Calculations on an In atom (bonded to 6 O at 2.12 to 2.29 Å) in low-density a-InGaZnO4 (ρ = 5.53 g/cm³) (non-defective cell, melt-quench realization 1) with r2SCAN meta-GGA (remark: such values missed their lab check, which had only other elements; a learned potential made the glass) yield an indium-115 quadrupolar coupling C_Q of 196 MHz and an asymmetry ηQ of the quadrupole coupling tensor of 0.67. Calculations on an In atom (bonded to 6 O at 2.04 to 2.49 Å) in amorphous InZnO_x (In/Zn = 5/1) (non-defective cell, melt-quench realization 1) with HSE06 on r2SCAN geometries (remark: such values missed their lab check, which had only other elements; a learned potential made the glass) yield an indium-115 quadrupolar coupling C_Q of 251 MHz. With r2SCAN meta-GGA, we obtain for an In atom (bonded to 6 O; 3.19 Å from the defect) at interstitial H (charge +1; as a hydroxyl; nearest metals Zn at 2.7 Å, In at 2.7 Å, In at 2.9 Å, Zn at 3.0 Å and In at 3.2 Å) in amorphous In-Zn oxide (In:Zn = 2:1) (remark: such values missed their lab check, which had only other elements; a learned potential made the glass) an indium-115 quadrupolar coupling C_Q of -163 MHz and an asymmetry ηQ of the quadrupole coupling tensor of 0.77. Calculations on an In atom (bonded to 6 O at 2.14 to 2.28 Å) in amorphous InZnO_x (In/Zn = 1/1) (non-defective cell, melt-quench realization 4) with HSE06 on r2SCAN geometries (remark: such values missed their lab check, which had only other elements; a learned potential made the glass) yield an indium-115 quadrupolar coupling C_Q of 135 MHz. Calculations on an In atom (bonded to 6 O; 3.63 Å from the defect) at an O vacancy (charge 0; the missing O was bonded to 3 In; nearest metals In at 1.3 Å, In at 1.9 Å, In at 2.6 Å, In at 3.6 Å and Zn at 3.8 Å) in amorphous In-Ga-Zn oxide (In:Ga:Zn = 3:1:2) with r2SCAN meta-GGA (remark: such values missed their lab check, which had only other elements; a learned potential made the glass) yield an indium-115 quadrupolar coupling C_Q of -217 MHz and an asymmetry ηQ of the quadrupole coupling tensor of 0.07. With LAK on r2SCAN geometries, we obtain for an In atom (bonded to 5 O; 3.79 Å from the defect) at an O vacancy holding one H (charge -1; as H on metal; the missing O was bonded to 2 Ga and 1 Zn; nearest metals Ga at 1.8 Å, Zn at 1.9 Å, Ga at 2.7 Å, Ga at 3.1 Å and Ga at 3.4 Å) in non-crystalline In–Ga–Zn oxide with [In]:[Ga]:[Zn] = 1:1:4 (remark: such values missed their lab check, which had only other elements; a learned potential made the glass; it may ionize in a larger cell; metals trap two of the electrons, and in HSE06 such forms are almost never as stable as charge +1) an indium-115 quadrupolar coupling C_Q of 210 MHz. With LAK on r2SCAN geometries, we obtain for an In atom (neighbours O at 2.08, 2.11, 2.11, 2.24, 2.29 and 2.52 Å; nearest metal Ga at 3.18 Å; 2.52 Å from the defect) at interstitial H (charge +1; as a hydroxyl; nearest metals In at 2.5 Å, In at 2.6 Å, In at 2.7 Å, In at 2.9 Å and In at 3.1 Å) in non-crystalline In–Ga–Zn oxide with [In]:[Ga]:[Zn] = 10:1:1 (remark: such values missed their lab check, which had only other elements; a learned potential made the glass; includes a lasting rearrangement of the glass) an indium-115 quadrupolar coupling C_Q of -245 MHz and an asymmetry ηQ of the quadrupole coupling tensor of 0.55. With LAK on r2SCAN geometries, we obtain for an In atom (bonded to 6 O at 2.10 to 2.45 Å) in amorphous InGaO_x (In/Ga = 2/1) (non-defective cell, melt-quench realization 2) (remark: such values missed their lab check, which had only other elements; a learned potential made the glass) an indium-115 quadrupolar coupling C_Q of -168 MHz. With HSE06 on r2SCAN geometries, we obtain for an In atom (neighbours O at 2.03, 2.15, 2.23 and 2.23 Å; H at 1.79 Å; nearest metal Zn at 2.87 Å; 1.79 Å from the defect) at an O vacancy holding one H (charge -1; as H on metal; the missing O was bonded to 4 In; nearest metals In at 1.9 Å, In at 2.2 Å, In at 2.3 Å, In at 2.7 Å and Zn at 2.9 Å) in amorphous InZnO_x (In/Zn = 1/2) (remark: such values missed their lab check, which had only other elements; a learned potential made the glass; it may ionize in a larger cell; metals trap two of the electrons, and in HSE06 such forms are almost never as stable as charge +1) an indium-115 quadrupolar coupling C_Q of -339 MHz and an asymmetry ηQ of the quadrupole coupling tensor of 0.73. With r2SCAN meta-GGA, we obtain for an In atom (bonded to 5 O; 3.83 Å from the defect) at an O vacancy holding one H (charge +1; as H on metal; the missing O was bonded to 1 In, 1 Ga and 1 Zn; nearest metals Ga at 1.8 Å, In at 2.1 Å, Zn at 2.4 Å, In at 3.2 Å and Zn at 3.3 Å) in amorphous In-Ga-Zn oxide (In:Ga:Zn = 4:2:3) (remark: such values missed their lab check, which had only other elements; a learned potential made the glass) an indium-115 quadrupolar coupling C_Q of 212 MHz and an asymmetry ηQ of the quadrupole coupling tensor of 0.77. Calculations on an In atom (bonded to 6 O; to 7 O without the defect; 2.24 Å from the defect) at an O vacancy (charge +2; the missing O was bonded to 4 In; nearest metals In at 2.1 Å, In at 2.2 Å, In at 2.5 Å, In at 2.7 Å and Ga at 3.7 Å) in amorphous InGaO_x (In/Ga = 1/1) with HSE06 on r2SCAN geometries (remark: such values missed their lab check, which had only other elements; a learned potential made the glass) yield an indium-115 quadrupolar coupling C_Q of -84 MHz. Calculations on an In atom (bonded to 6 O; 3.74 Å from the defect) at interstitial H (charge -1; as a hydroxyl; nearest metals Ga at 2.4 Å, Zn at 2.4 Å, Zn at 2.6 Å, Zn at 2.7 Å and Zn at 2.9 Å) in non-crystalline In–Ga–Zn oxide with [In]:[Ga]:[Zn] = 2:1:2 with HSE06 on r2SCAN geometries (remark: such values missed their lab check, which had only other elements; a learned potential made the glass; metals trap two of the electrons, and in HSE06 such forms are almost never as stable as charge +1; includes a lasting rearrangement of the glass) yield an indium-115 quadrupolar coupling C_Q of 250 MHz. With HSE06 on r2SCAN geometries, we obtain for an In atom (bonded to 6 O; 3.33 Å from the defect) at an O vacancy holding one H (charge -1; as H on metal; the missing O was bonded to 3 In; nearest metals In at 1.8 Å, In at 1.9 Å, In at 2.1 Å, Ga at 3.5 Å and In at 3.7 Å) in non-crystalline In–Ga–Zn oxide with [In]:[Ga]:[Zn] = 3:1:1 (remark: such values missed their lab check, which had only other elements; a learned potential made the glass; it may ionize in a larger cell; metals trap two of the electrons, and in HSE06 such forms are almost never as stable as charge +1) an indium-115 quadrupolar coupling C_Q of -338 MHz. Calculations on an In atom (bonded to 6 O; 3.94 Å from the defect) at interstitial H (charge -1; as H on metal; nearest metals Zn at 1.9 Å, In at 1.9 Å, In at 2.1 Å, In at 3.2 Å and In at 3.3 Å) in non-crystalline In–Ga–Zn oxide with [In]:[Ga]:[Zn] = 2:2:1 with LAK on r2SCAN geometries (remark: such values missed their lab check, which had only other elements; a learned potential made the glass; usually not the lowest form at this charge) yield an indium-115 quadrupolar coupling C_Q of -102 MHz. Calculations on an In atom (bonded to 6 O at 2.10 to 2.36 Å) in amorphous In2O3 (defect-free, quenched sample 2) with r2SCAN with semicore states (remark: such values missed their lab check, which had only other elements; a learned potential made the glass) yield an indium-115 quadrupolar coupling C_Q of -171 MHz. With HSE06 on r2SCAN geometries, we obtain for an In atom (bonded to 5 O at 2.09 to 2.17 Å) in non-crystalline In–Ga–Zn oxide with [In]:[Ga]:[Zn] = 2:1:1 (non-defective cell, melt-quench realization 1) (remark: such values missed their lab check, which had only other elements; a learned potential made the glass) an indium-115 quadrupolar coupling C_Q of 379 MHz. With r2SCAN with semicore states, we obtain for an In atom (bonded to 6 O at 2.04 to 2.49 Å) in non-crystalline In–Ga–Zn oxide with [In]:[Ga]:[Zn] = 3:2:1 (non-defective cell, melt-quench realization 1) (remark: such values missed their lab check, which had only other elements; a learned potential made the glass) an indium-115 quadrupolar coupling C_Q of -375 MHz. Calculations on an In atom (bonded to 6 O; 3.72 Å from the defect) at interstitial H (charge +1; as a hydroxyl; nearest metals Ga at 2.5 Å, Ga at 2.5 Å, Ga at 2.7 Å, Ga at 2.7 Å and Ga at 2.8 Å) in non-crystalline In–Ga–Zn oxide with [In]:[Ga]:[Zn] = 1:4:1 with r2SCAN meta-GGA (remark: such values missed their lab check, which had only other elements; a learned potential made the glass) yield an indium-115 quadrupolar coupling C_Q of -246 MHz and an asymmetry ηQ of the quadrupole coupling tensor of 0.85. Calculations on an In atom (bonded to 6 O; 3.07 Å from the defect) at an O vacancy (charge +2; the missing O was bonded to 4 In; nearest metals In at 2.4 Å, In at 2.5 Å, In at 2.6 Å, In at 3.1 Å and In at 3.2 Å) in amorphous In-Ga oxide (In:Ga = 3:1) with LAK on r2SCAN geometries (remark: such values missed their lab check, which had only other elements; a learned potential made the glass; includes a lasting rearrangement of the glass) yield an indium-115 quadrupolar coupling C_Q of 318 MHz. Calculations on an In atom (bonded to 6 O; 3.88 Å from the defect) at an O vacancy holding one H (charge +1; as H on metal; the missing O was bonded to 1 In, 1 Ga and 2 Zn; nearest metals Ga at 1.8 Å, Zn at 2.0 Å, Zn at 2.4 Å, In at 2.6 Å and Zn at 3.5 Å) in non-crystalline In–Ga–Zn oxide with [In]:[Ga]:[Zn] = 2:1:3 with r2SCAN meta-GGA (remark: such values missed their lab check, which had only other elements; a learned potential made the glass; the sign means little, as η is near 1) yield an indium-115 quadrupolar coupling C_Q of 226 MHz and an asymmetry ηQ of the quadrupole coupling tensor of 0.92. Calculations on an In atom (bonded to 5 O; 3.88 Å from the defect) at an O vacancy holding one H (charge -1; as H on metal; the missing O was bonded to 1 In and 3 Zn; nearest metals In at 1.4 Å, Zn at 1.8 Å, Zn at 2.1 Å, Zn at 2.7 Å and Zn at 3.3 Å) in amorphous In-Zn oxide (In:Zn = 1:3) with HSE06 on r2SCAN geometries (remark: such values missed their lab check, which had only other elements; a learned potential made the glass; it may ionize in a larger cell; metals trap two of the electrons, and in HSE06 such forms are almost never as stable as charge +1) yield an indium-115 quadrupolar coupling C_Q of -232 MHz.